Calculated properties

- Pt2CuAu (C2/m): DFT (r2SCAN) states at Fermi level with spin-orbit coupling 0.45 per eV per atom
- tetragonal PtFr4O4 (I4/m): r2SCAN+rVV10 states at Fermi level with spin-orbit coupling 0.44 per eV per atom
- cubic AgTlFr2I6 (Fm-3m): r2SCAN+rVV10 states at Fermi level with spin-orbit coupling 0.26 per eV per atom
- V2WCr6 (R-3): DFT (r2SCAN) states at Fermi level with spin-orbit coupling 0.75 per eV per atom, cohesive energy with spin-orbit coupling 4.11 eV/atom
- orthorhombic BiLa4SbN (Cmcm): r2SCAN+rVV10 states at Fermi level with spin-orbit coupling 0.47 per eV per atom
- tetragonal Pt9CrSb2 (P4/mmm): DFT (r2SCAN) states at Fermi level with spin-orbit coupling 0.55 per eV per atom
- IrIn6Ge2 (P-62m): DFT (r2SCAN) states at Fermi level with spin-orbit coupling 0.31 per eV per atom
- Gd2Ti2O5Te2 (I4/mmm): r2SCAN+rVV10 states at Fermi level with spin-orbit coupling 0.17 per eV per atom
- tetragonal Sn4Ga3MgBa2 (P-4m2): DFT (r2SCAN) states at Fermi level with spin-orbit coupling 0.29 per eV per atom
- monoclinic Ag3Po2Cl2 (C2/m): r2SCAN+rVV10 states at Fermi level with spin-orbit coupling 0.32 per eV per atom
- Hf6GaBi2 (P-62m): DFT (r2SCAN) states at Fermi level with spin-orbit coupling 0.29 per eV per atom
- hexagonal Zn3Ir2NiLa3 (P-62m): DFT (r2SCAN) states at Fermi level with spin-orbit coupling 0.60 per eV per atom, cohesive energy with spin-orbit coupling 4.26 eV/atom
- BaRhIrP2 (I-4m2): DFT (r2SCAN) states at Fermi level with spin-orbit coupling 0.50 per eV per atom
- Tl6SeS2 (C2/m): r2SCAN+rVV10 states at Fermi level with spin-orbit coupling 0.02 per eV per atom
- tetragonal SnRh2Y5 (I4/mcm): DFT (r2SCAN) states at Fermi level with spin-orbit coupling 0.92 per eV per atom
- trigonal Ga2ZnAu2Ca (P-3m1): DFT (r2SCAN) states at Fermi level with spin-orbit coupling 0.31 per eV per atom